Calculations on Bi2ZnZr6 (P-62m, No. 189) with phonons alone in r²SCAN, at 300 K yield an electron MFP at 300 K from r²SCAN of 6.8 nm.

Calculations on CuZr4Ge (I422, No. 97) with phonons alone in r²SCAN, at 300 K yield an electron MFP at 300 K from r²SCAN of 1.7 nm.